DFT results

DFT-r2SCAN run on Ba₃Al(BO₃)₃ (R3̄, rhombohedral), at 300 K finished: cubic forces at classical thermal displacements percent of harmonic = 13, four phonon percent of heat carrying phonons scattering = 5, tunnelling percent of conductivity = 10
DFT-r2SCAN run on Dy₃CoGaSe₇ (P6₃, hexagonal) (remark: without LO-TO splitting) finished: highest zone-center phonon frequency = 273 cm-1
DFT-r2SCAN run on Ba₃ZrNb₂O₉ (P3̄m1, trigonal) finished: rms displacement at 298 K (Ba, c) = 0.079 Å, rms displacement at 298 K (Ba, perpendicular to c) = 0.079 Å, rms displacement at 298 K (Zr, c) = 0.055 Å, rms displacement at 298 K (Zr, perpendicular to c) = 0.055 Å, rms displacement at 298 K (Nb, c) = 0.054 Å, rms displacement at 298 K (Nb, perpendicular to c) = 0.054 Å
r2SCAN+rVV10 run on C10H10Br4MnN2 (C2/c) finished: isochoric specific heat at 298 K = 0.552 J/(g K)